Computed values

| Crystal | System | Method | Remark | Result |
|---|---|---|---|---|
| bare, unpassivated (0001) surface of the α polymorph of Al2O3 | surface Al atom (bonded to 3 O, and to S of the adsorbate; 0.3 Å above the adsorbate-free surface's top heavy atom) beside intact adsorbed H2S, areal coverage of 0.73 per square nanometer | HSE06 ΔSCF on r²SCAN+rVV10 geometries | its lab check passed, but had no case like this; at best metastable, as a reacted form is lower | Al 2p3/2 BE shift from the substrate signal -0.03 eV |
| bare Rh(111) | Al atom (in C2H6Al; bonded to 2 C, and to 3 Rh of the surface) of reacted AlHMe2 (split into C2H6Al (on Rh) and H (on Rh)), coverage 1.01 per nm² | r²SCAN ΔSCF on r²SCAN+rVV10 geometries | not checked against measurements; other products may be lower | core-level Al 2p3/2 binding-energy shift (relative to Al bonded to H and 2 C in gaseous AlHMe2, after adding the adsorbate-free surface's work function) -2.27 eV; initial-state part of the Al 2p3/2 shift (relative to Al bonded to H and 2 C in gaseous AlHMe2, after adding the adsorbate-free surface's work function) 1.12 eV; final-state (screening) part of the Al 2p3/2 shift (relative to Al bonded to H and 2 C in gaseous AlHMe2, after adding the adsorbate-free surface's work function) -3.39 eV |
| bare Ir(111) surface | Al atom (bonded to 3 Cl, and to Ir of the surface) of intact adsorbed AlCl3, areal coverage of 0.98 per square nanometer | PBEsol ΔSCF on r²SCAN+rVV10 geometries | not checked against measurements | work-function-corrected Al 2p3/2 binding energy shift vs. Al with 3 bonded Cl neighbours in AlCl3 vapour (Φ of the adsorbate-free surface added) -3.36 eV |
| pristine AlN(10-10) | surface Al atom (bonded to 3 N, and to Cl of the adsorbate; 0.1 Å above the adsorbate-free surface's top heavy atom) beside reacted HCl (split into Cl (on Al) and H (on N)), areal coverage of 1.08 per square nanometer | r²SCAN ΔSCF on r²SCAN+rVV10 geometries | its lab check passed, but had no case like this; other products may be lower | Al 2p3/2 BE shift from the substrate signal 0.80 eV; Al 2p3/2 initial-state shift vs. the substrate line 0.56 eV; relaxation contribution to the Al 2p3/2 chemical shift with respect to the substrate peak 0.24 eV |
| InGaZnO4 (amorphous, bare surface) | Al atom (in C2H6Al; bonded to 2 C, and to 2 O of the surface) of reacted AlMe3 (split into C2H6Al (on O and Zn) and CH3 (on In)), areal coverage of 0.86 per square nanometer | HSE06 ΔSCF on r²SCAN+rVV10 geometries | not checked against measurements; one small patch, and a learned potential made the glass; other products may be lower | XPS chemical shift of Al 2p3/2 with respect to Al bound to 3 C in gaseous trimethylaluminium 0.05 eV |
| pristine RuAl(110) | surface Al atom (bonded to 6 Ru and 4 Al, and to Ru of the adsorbate; level with the adsorbate-free surface's top heavy atom; one of 2 alike) beside reacted (benzene)(1,3-cyclohexadiene)ruthenium (split into C12H13Ru (on Al and Ru) and H (on Ru)), areal coverage of 1.00 per square nanometer | PBEsol ΔSCF on r²SCAN+rVV10 geometries | its lab check passed, but had no case like this; other products may be lower | Al 2p3/2 BE shift from the substrate signal 0.30 eV |
| pristine NiAl(110) | surface Al atom (bonded to 6 Ni and 2 Al, and to F and C of the adsorbate; 0.5 Å above the adsorbate-free surface's top heavy atom) beside reacted CF (split into C (on Al and Ni) and F (on Al)), areal coverage of 1.08 per square nanometer | r²SCAN ΔSCF on r²SCAN+rVV10 geometries | its lab check passed, but had no case like this; other products may be lower | Al 2p3/2 BE shift from the substrate signal 0.41 eV; Al 2p3/2 initial-state shift vs. the substrate line 0.15 eV; relaxation contribution to the Al 2p3/2 chemical shift with respect to the substrate peak 0.26 eV |
| Ru(0001) slab with an ordered (2×2) overlayer of O adatoms in threefold hcp positions (¼ monolayer) | Al atom (bonded to 3 C, and to O of the surface) of intact adsorbed AlEt3, areal coverage of 0.99 per square nanometer | RPBE ΔSCF on r²SCAN+rVV10 geometries | not checked against measurements | core-level Al 2p3/2 binding-energy shift (relative to Al bonded to 3 C in gaseous AlEt3, after adding the adsorbate-free surface's work function) -1.95 eV |
| clean (100) surface of germanium with p(2×2) ordering of buckled dimers | Al atom (in C2H6Al; bonded to 2 C, and to Ge of the surface) of reacted AlMe3 (split into C2H6Al (on Ge) and CH3 (on Ge)), areal coverage of 0.78 per square nanometer | r²SCAN ΔSCF on r²SCAN+rVV10 geometries | not checked against measurements; other products may be lower | XPS chemical shift of Al 2p3/2 with respect to Al bound to 3 C in gaseous trimethylaluminium -1.40 eV; initial-state part of the Al 2p3/2 shift (relative to Al bonded to 3 C in gaseous AlMe3) 1.26 eV; final-state (screening) part of the Al 2p3/2 shift (relative to Al bonded to 3 C in gaseous AlMe3) -2.66 eV |
| SiO2(101) (α-cristobalite, single SiOH: 4.9 nm⁻²) | Al atom (bonded to H and 2 C, and to O of the surface) of intact adsorbed AlHMe2, areal coverage of 0.61 per square nanometer | PBEsol ΔSCF on r²SCAN+rVV10 geometries | not checked against measurements | core-level Al 2p3/2 binding-energy shift (relative to Al bonded to H and 2 C in gaseous AlHMe2) -1.18 eV |
| 4H-SiC(0001), with one OH on each top Si atom | Al atom (bonded to 3 Cl, and to 3 O of the surface) of intact adsorbed AlCl3, coverage 1.02 per nm² | r²SCAN ΔSCF on r²SCAN+rVV10 geometries | not checked against measurements; an idealized termination | Al 2p3/2 core-level shift with respect to Al bound to 3 Cl atoms in gaseous AlCl3 -2.84 eV; Al 2p3/2 initial-state shift vs. Al bound to 3 Cl in AlCl3(g) -1.45 eV; Al 2p3/2 final-state shift (screening part only) vs. Al bonded to 3 Cl in AlCl3(g) -1.39 eV |
| gaseous triisopropoxoaluminium (Al(OiPr)3) | Al atom (bonded to 3 O), isolated molecule | RPBE ΔSCF on r²SCAN+rVV10 geometries | its lab check passed, but lacked some of these elements | Al 2p3/2 core-level shift with respect to Al bound to 3 Cl atoms in gaseous AlCl3 -2.67 eV |
| pristine TiN(100) | Al atom (bonded to 3 Cl, and to N of the surface) of intact adsorbed AlCl3, areal coverage of 0.86 per square nanometer | PBEsol ΔSCF on r²SCAN+rVV10 geometries | not checked against measurements | work-function-corrected Al 2p3/2 binding energy shift vs. Al with 3 bonded Cl neighbours in AlCl3 vapour (Φ of the adsorbate-free surface added) -4.41 eV |
| gaseous tris(tert-butyl)aluminium (Al(tBu)3) | Al atom (bonded to 3 C), free molecule | RPBE ΔSCF on r²SCAN+rVV10 geometries | its lab check passed, but lacked some of these elements | Al 2p3/2 core-level shift with respect to Al bound to 3 Cl atoms in gaseous AlCl3 -3.74 eV |
| gaseous aluminium tribromide (AlBr3) | Al atom (bonded to 3 Br), free molecule | r²SCAN ΔSCF on r²SCAN+rVV10 geometries | its lab check passed, but lacked some of these elements | Al 2p3/2 core-level shift with respect to Al bound to 3 Cl atoms in gaseous AlCl3 -0.36 eV; Al 2p3/2 initial-state shift vs. Al bound to 3 Cl in AlCl3(g) 0.09 eV; Al 2p3/2 final-state shift (screening part only) vs. Al bonded to 3 Cl in AlCl3(g) -0.45 eV |
| Si(100)-(2×1), with one NH2 and one H on each dimer, and every NH2 on the same side of the row | Al atom (bonded to 3 Cl, and to N of the surface) of intact adsorbed AlCl3, coverage 0.85 per nm² | HSE06 ΔSCF on r²SCAN+rVV10 geometries | not checked against measurements | Al 2p3/2 core-level shift with respect to Al bound to 3 Cl atoms in gaseous AlCl3 -3.51 eV |